First-principles data

According to r2SCAN+rVV10, the reaction Sn-O-H* + SiCl4 → Sn-O-SiCl3* + HCl (next cycle's ligand exchange; following O-H* + SnCl4 → O-SnCl3* + HCl and then O-SnCl3* + H2O → O-SnCl2(OH)* + HCl and then O-SnCl2(OH)* + H2O → O-SnCl(OH)2* + HCl and then O-SnCl(OH)2* + H2O → O-Sn(OH)3* + HCl; the grafted Sn is bonded to one O and one OH of the surface) on α-cristobalite SiO2(101) with 4.9 single silanols per nm² (1.63 nm² cell) (remark: this method missed its lab check on barriers; a higher saddle may lie on the way; the starting surface has a lower form) has an activation barrier (from the adsorbed state) of 0.42 eV, a transition-state energy (relative to the separated reactants) of -0.11 eV, a reverse barrier (from the adsorbed products) of 0.80 eV and an overall barrier (largest rise from any state to a later one, desorption included) of 0.42 eV. According to r2SCAN+rVV10, the etch step (*Ge)2(*GeH)Si(OH) + H2O(g) → (*Ge)2Si(OH)2 + *GeH2 (H2O breaking the Si-Ge dimer bond) on Si0.5Ge0.5(100) with Si–OH and Ge–H on every dimer, alternating between the two sides of the row (at the silicon atom that originally has one 1.66 Å Si-O bond and 2.39, 2.39 and 2.46 Å Si-Ge bonds, losing the 2.46 Å bond, 1.22 nm² per cell) (remark: this method missed its lab check on barriers; one random arrangement of the alloy) has an activation barrier (from the adsorbed state) of 1.29 eV, a transition-state energy (relative to the separated reactants) of 0.67 eV and a reverse barrier of 1.65 eV. According to RPBE//r2SCAN+rVV10, the etch step CHF3(g) → CF2 (on 1 C and 1 Si) + F (on 1 Si) + H (on 1 C) (CHF3 breaking its C-F bond) on clean 4H-SiC(11-20) (surface area of 1.07 nm² per cell) (remark: not checked against measurements; other bonds change too) has an activation barrier (from the adsorbed state) of 0.25 eV, a transition-state energy (relative to the separated reactants) of 0.40 eV, a reverse barrier of 2.62 eV and an overall barrier (largest rise from any state to a later one) of 0.40 eV. At the HSE06-D3(BJ)//r2SCAN+rVV10 level, the ligand transfer F* + AlCl3 → Cl* + AlFCl2, which hands Cl to a top Ga atom (originally bonded to 5 F) on fivefold-coordinated site on GaF3(01-12) (surface area of 2.01 nm² per cell) (remark: r2SCAN+rVV10 missed its lab check on barriers; no saddle was found; the ligand ends on another atom) shows an activation barrier (from the adsorbed state) of 1.86 eV. According to rev-vdW-DF2//r2SCAN+rVV10, the reaction O-TiCl3* + H2O → O-TiCl2(OH)* + HCl (co-reactant's ligand exchange; following O-H* + TiCl4 → O-TiCl3* + HCl; the grafted Ti is bonded to one O and two OH of the surface) on hydroxylated hexagonal La2O3(0001) with a surface OH concentration of 10.0 × 10¹⁴ cm⁻² (A = 1.20 nm² per surface cell) (remark: r2SCAN+rVV10 missed its lab check on barriers; the barrier may be largely the molecule's release from another site) has an activation barrier (from the adsorbed state) of 0.95 eV, a transition-state energy (relative to the separated reactants) of 0.05 eV, a reverse barrier (from an intermediate) of 0.82 eV and an overall barrier (largest rise from any state to a later one, desorption included) of 1.39 eV. According to rev-vdW-DF2//r2SCAN+rVV10, the ligand transfer F* + SiHCl(CH3)2 → Cl* + SiHF(CH3)2, which hands Cl to a top Ca atom (originally bonded to 7 F) on CaF2(111) (1.52 nm² cell) (remark: r2SCAN+rVV10 missed its lab check on barriers; a barrierless path may exist; a lower path may exist) has an activation barrier (from the adsorbed state) of 0.63 eV, a transition-state energy (relative to the separated reactants) of 0.30 eV, a reverse barrier (from the adsorbed products) of 1.12 eV and an overall barrier (largest rise from any state to a later one, desorption included) of 0.63 eV. At the rev-vdW-DF2 on r2SCAN+rVV10 geometries level, the reaction Si-O + HBr → Si-Br + H-O of one molecule with one Si-O bond in glassy Si4O5N2 (at the bond giving the lowest saddle point located) (remark: barely checked against measurements; a learned potential made the glass; probably about 0.2 eV too low, to judge by coupled cluster on molecules) shows an activation barrier (from the molecule's lowest state beside the bond) of 0.38 eV. At the RPBE//r2SCAN+rVV10 level, the etch step (*Ge)2(*GeH)Ge(OH) + HF(g) + H2O(g) → (*Ge)2GeF(OH) + *GeH2 + H2O(g) (HF breaking the Ge-Ge dimer bond, with H2O as the proton's relay) on Ge(100)-(2×1), with one OH and one H on each dimer, and every OH on the same side of the row (at the Ge that starts bonded to O at 1.80, Ge at 2.44, Ge at 2.45 and Ge at 2.51 Å, whose 2.51 Å bond breaks, 1.28 nm² cell) (remark: r2SCAN+rVV10 missed its lab check on barriers; a higher saddle may lie on the way) shows an activation barrier (from the adsorbed state) of 1.97 eV, a transition-state energy (relative to the separated reactants) of 1.20 eV and a reverse barrier (from the adsorbed products) of 1.50 eV. According to HSE06-D3(BJ)//r2SCAN+rVV10, the reaction H2(g) + Cl* → H* + HCl(g) (exchange with a surface group; the molecule's H atom bonds to the surface group's Cl atom, and the rest of the molecule stays on the surface) at a surface In atom on otherwise bare InP(111)A-(2 × 2) surface (neighbouring P site occupied by H, cell area 1.80 nm²) (remark: not checked against measurements; the products lie above the transition state; the saddle covers only part of the step) has an activation barrier (from the start of the path) of 0.43 eV, a transition-state energy (relative to the separated reactants) of 0.33 eV and an overall barrier (largest rise from any state to a later one, desorption included) of 1.41 eV. According to r2SCAN+rVV10, the ligand transfer F* + SiH4 → H* + SiH3F, which hands H to a top Ga atom (originally bonded to 3 F and 2 O) on fluorinated β-Ga2O3(010) with 11.6 F/nm² (surface area of 1.37 nm² per cell) (remark: this method missed its lab check on barriers; the surface is metastable, as it has a lower form) has an activation barrier (from the adsorbed state) of 0.47 eV, a transition-state energy (relative to the separated reactants) of -0.18 eV, a reverse barrier (from the adsorbed products) of 0.88 eV and an overall barrier (largest rise from any state to a later one, desorption included) of 0.87 eV. At the r2SCAN+rVV10 level, the ligand transfer F* + CF3COOH → CF3COO* + HF, which hands CF3COO to a top La atom (originally bonded to 9 F) on LaF3(0001) (1.33 nm² cell) (remark: this method missed its lab check on barriers; a lower path may exist; the barrier may be largely the molecule's release from another site; the saddle covers only part of the step; the saddle may be that of another motion) shows an activation barrier (from the adsorbed state) of 0.52 eV, a transition-state energy (relative to the separated reactants) of -0.63 eV, a reverse barrier (from the adsorbed products) of 0.36 eV and an overall barrier (largest rise from any state to a later one, desorption included) of 0.88 eV. At the ωB97M-V//r2SCAN+rVV10 level, the etch step *Ga + *AsH + HF(g) + HF(g) → *Ga-F + *AsH-H + HF(g) (HF splitting its H-F bond over Ga and AsH, with a second HF as the proton's relay) on GaAs(100) 2×2 reconstruction with one H per surface As dimer (surface area of 1.28 nm² per cell) (remark: not checked against measurements) shows an activation barrier (from the adsorbed state) of 1.14 eV, a transition-state energy (relative to the separated reactants) of 0.37 eV and a reverse barrier (from an intermediate) of 1.14 eV. According to RPBE//r2SCAN+rVV10, the reaction O-H* + ZrCp(NMe2)3 → O-Zr(C5H5)(NMe2)2* + HNMe2 (first ligand exchange) on hydroxylated m-HfO2 ((-111)) with surface densities of 2.3 terminal OH, 2.3 bridging OH and 2.3 H2O per nm² (A = 1.31 nm² per surface cell) (remark: r2SCAN+rVV10 missed its lab check on barriers) has an activation barrier (from the adsorbed state) of 0.16 eV, a transition-state energy (relative to the separated reactants) of 0.74 eV and a reverse barrier (from the adsorbed products) of -0.25 eV. According to r2SCAN+rVV10, the reaction HfCl4 → HfCl3* + Cl* (dissociative adsorption) on bare WO3(001) slab of the monoclinic polymorph (A = 1.08 nm² per surface cell) (remark: this method missed its lab check on barriers; the saddle may be that of another motion) has an activation barrier (from the adsorbed state) of 0.48 eV, a transition-state energy (relative to the separated reactants) of -1.08 eV, a reverse barrier of 0.15 eV and an overall barrier (largest rise from any state to a later one) of 0.48 eV. At the rev-vdW-DF2//r2SCAN+rVV10 level, the reaction CoCp2 → Co(C5H5)* + C5H5* (dissociative adsorption) on bare Ru(0001) (1.01 nm² cell) (remark: r2SCAN+rVV10 missed its lab check on barriers; a lower path may exist; the saddle may be that of another motion) shows an activation barrier (from the adsorbed state) of 0.65 eV and a transition-state energy (relative to the separated reactants) of -1.01 eV. At the r2SCAN+rVV10 level, the reaction PH2C(CH3)3(g) → PHC(CH3)3* + H* (dissociative adsorption) at neighbouring atoms of two dimers in one row (bare Si and bare Si) on clean Si(001)-2×1 (2.36 nm² cell) (remark: this method missed its lab check on barriers; the path was followed in a higher electronic state) shows an activation barrier (from the adsorbed state) of 0.67 eV. According to HSE06-D3(BJ)//r2SCAN+rVV10, the reaction O-H* + SiH3(NiPr2) → O-SiH3* + HNiPr2 (first ligand exchange) on hydroxylated wurtzite ZnO(10-10), with 3.0 terminal OH, 3.0 bridging OH and 3.0 H2O per nm² (1.34 nm² cell) (remark: r2SCAN+rVV10 missed its lab check on barriers; a higher saddle may lie on the way; a lower path may exist; the saddle covers only a later part of the step; the saddle may be that of another motion) has an activation barrier (from an intermediate) of 0.26 eV and a transition-state energy (relative to the separated reactants) of -0.56 eV. At the HSE06-D3(BJ)//r2SCAN+rVV10 level, the ligand transfer F* + AlCl2(CH3) → Cl* + AlFCl(CH3), which hands Cl to a top Sn atom (originally bonded to 5 O and 1 F) on fluorinated (110) surface of rutile SnO2 bearing 9.3 F atoms per nm² (surface area of 1.29 nm² per cell) (remark: r2SCAN+rVV10 missed its lab check on barriers; a lower path may exist; sensitive to the slab's thickness) shows an activation barrier (from the adsorbed state) of 0.30 eV, a transition-state energy (relative to the separated reactants) of -1.07 eV and a reverse barrier (from the adsorbed products) of 0.63 eV. According to ωB97M-V//r2SCAN+rVV10, the ligand transfer F* + BBr3 → Br* + BFBr2, which hands Br to a top In atom (originally bonded to 6 F) on InF3(01-12) (surface area of 1.17 nm² per cell) (remark: r2SCAN+rVV10 missed its lab check on barriers; no saddle was found) has an activation barrier (from the adsorbed state) of 0.34 eV. At the PBE0-D3(BJ) on r2SCAN+rVV10 geometries level, the reaction Zn-O + NH3 → Zn-NH2 + H-O of one molecule with one Zn-O bond in amorphous InGaZnO4 (at one 1.97 Å bond picked as typical, with the attacked Zn bonded to 5 O, and the leaving O to 1 Zn and 3 In at angles of 92°, 115° and 139° to the bond) (remark: barely checked against measurements; a learned potential made the glass; other bonds change too; probably about 0.2 eV too low, to judge by coupled cluster on molecules; the search is unsure in glasses with a metal; includes the molecule's move from another atom, where it may react more easily; the attacked bond doesn't fully break) shows an activation barrier (from the molecule's lowest state beside the bond) of 1.85 eV. At the ωB97M-V//r2SCAN+rVV10 level, the ligand transfer O* + SiF4 → O-SiF3* + F*, which hands F to a top Y atom (originally bonded to 5 O) on pristine bixbyite Y2O3(111) surface (surface area of 1.94 nm² per cell) (remark: not checked against measurements; the barrier may be largely the molecule's release from another site; the ligand ends on another atom) shows an activation barrier (from the adsorbed state) of 0.33 eV, a transition-state energy (relative to the separated reactants) of -2.18 eV and a reverse barrier of 0.76 eV. According to r2SCAN+rVV10, the etch step (*N)2SiF2 + HF(g) + NH3(g) → (*N)SiF3 + *NH + NH3(g) (HF breaking the Si-N back bond, with NH3 as the proton's relay; once the site has reacted with 1 HF; the site also has a dative bond to *NH2) on β-Si3N4(0001) with a NH2 coverage of 6.0 nm⁻² and a NH coverage of 6.0 nm⁻² (surface area of 1.50 nm² per cell) (remark: this method missed its lab check on barriers) has an activation barrier (from the adsorbed state) of 1.47 eV, a transition-state energy (relative to the separated reactants) of 0.02 eV and a reverse barrier (from the adsorbed products) of 1.15 eV. At the rev-vdW-DF2//r2SCAN+rVV10 level, the reaction N2H4 → NHNH2* + H* (dissociative adsorption) on pristine Au(111) surface (A = 1.16 nm² per surface cell) (remark: r2SCAN+rVV10 missed its lab check on barriers) shows an activation barrier (from the adsorbed state) of 1.61 eV, a transition-state energy (relative to the separated reactants) of 0.87 eV, a reverse barrier of 0.18 eV and an overall barrier (largest rise from any state to a later one) of 1.61 eV. According to RPBE//r2SCAN+rVV10, the etch step HF(g) → F (on 1 Ga) + H (on 1 Sb) (HF splitting its H-F bond, starting over Ga and Sb) on bare GaSb(110) (1.58 nm² cell) (remark: not checked against measurements) has an activation barrier (from the adsorbed state) of 0.53 eV, a transition-state energy (relative to the separated reactants) of 0.36 eV and a reverse barrier of 0.49 eV.